DFT results

* Zn2V4O9 (space group P-1): r²SCAN+U magnetic moment per atom 0.4 μB/atom
* Tb3ThN4 (space group Cmmm): r2SCAN E_form -1.9 eV per atom
* Gd3AsS2 (space group P-3m1): r²SCAN+rVV10 volume 23 Å3/atom
* Ca3Ti2O7 (space group Cmc21): Boltzmann equation in r²SCAN relative coherence contribution to the lattice thermal conductivity at room temperature (BTE, r2SCAN) 33.07 %, maximum-to-minimum directional phonon thermal conductivity ratio at room temperature from the r²SCAN functional 1.12, lattice thermal conductivity along the least conductive direction at room temperature (r2SCAN) 3.19 W/(m·K), mean relative phonon linewidth at room temperature (r2SCAN) 3.8 %, directionally averaged lattice thermal conductivity κL at room temperature from the r2SCAN phonon BTE 3.42 W/(m·K)
* monoclinic Ca₂N₈Si₅ (space group Cc, No. 9), (111̄) surface: r²SCAN+rVV10 (remark: may be polar) surface formation energy 2.3 J m-2
* Si3C (space group P-4m2): r2SCAN density ρ 2.72 g/cm3, signed distance to the hull of all other phases (positive above) 412 meV per atom, crystal binding energy relative to isolated atoms 5.14 eV per atom, total density of states (TDOS) at EF 0.07 per eV per atom
* Ba3Sn2 (space group P4/mbm): r²SCAN+rVV10 shear modulus μ 13 GPa, elastic modulus (E) 32 GPa
* rhombohedral Ba₃Mg₂O₁₂SrTe₂ (space group R3m, No. 160), (0001) surface: r2SCAN surface formation energy 1.2 J m-2
* monoclinic Br₄CsNbS (space group C2, No. 5): r²SCAN, at 0 K, by one route Psp 32.8 μC cm⁻²
* orthorhombic BaCaSn (space group Pnma, No. 62): r²SCAN+rVV10 density ρ 4.37 g/cm3, signed distance to the hull of all other phases (positive above) -58 meV per atom, crystal binding energy relative to isolated atoms 3.48 eV per atom
* rhombohedral BaBi₃Fe₃O₁₂Ti (space group R3, No. 146): r²SCAN+U calculated bandgap energy 2.6 eV
* triclinic Au₄NaSr₂ (space group P1̄, No. 2): r2SCAN E_form -0.6 eV per atom
* Sc3InO2 (space group Pmmn): r2SCAN magnetic moment per atom 0.0 μB/atom
* Ge2TeSe (space group R-3m): HSE06 calculated Eg^dir 0.48 eV
* trigonal I₃Ir₂La₄ (space group P3̄m1, No. 164): r2SCAN lowest principal resistivity ρ_min at room temperature (phonon scattering only) 105.32 μΩ·cm
* LiNi3O4 (space group C2/m): r²SCAN+U Λ50 (r2SCAN+U phonon BTE, 300 K) 44.9 nm, r2SCAN+U BTE 4ph share of heat-carrying phonon scattering at room temperature 9.2 %, enhancement of lattice thermal conductivity by isotopic purification at room temperature (r2SCAN+U) 1.3 %
* monoclinic Cu₂HgS₃SeSi (space group Cm, No. 8): HSE06 calculated Eg^dir 1.40 eV
* gamma-CMo: r2SCAN r2SCAN square-wire resistivity ρ (w = 8 nm, T = 300 K, any SOC correction included) 22.5 μΩ·cm, electron transport relaxation time τtr at room temperature (Drude model, r2SCAN, incl. any SOC correction) 33.3 fs, phonon contribution to the electrical resistivity at 77 K (Ziman formula) 0.33 μΩ·cm, r²SCAN intraband plasma frequency with spin-orbit coupling correction, if any 4.17 eV, phonon-limited TCR at room temperature (r2SCAN, including any SOC correction) 0.542 % per K, resistivity along the most resistive direction divided by that along the least resistive (r²SCAN, any spin-orbit correction included) 1.30
* wurtzite CdO: HSE06 calculated bandgap energy 1.1 eV; vs observed: CdO (Fm-3m): optical gap 2.3 eV (direct)
* tetragonal CuGaS₄Zn₂ (space group I4̄2m, No. 121): r²SCANh (remark: without LO-TO splitting) top zone-centre optical mode 360 cm⁻¹
* tetragonal AlIr₂Nb (space group P4/mmm, No. 123): r2SCAN magnetic moment per atom 0.0 μB/atom
* Dy2Hg3 (space group I4/mmm): r2SCAN ξ_clean (r²SCAN) 2448 nm, r2SCAN London penetration depth λL in the clean limit 56 nm, r2SCAN product λ⟨ω²⟩ of EPC constant and mean square phonon frequency 29 meV², ω_log (r2SCAN) 6.6 meV
* tetragonal As₄BeCdGe₂ (space group I4̄2m, No. 121): r²SCAN+rVV10 K0 70 GPa
* Fe5B2 (space group Cmmm), (061) surface: r²SCAN+rVV10 E_vac − EF 4.9 eV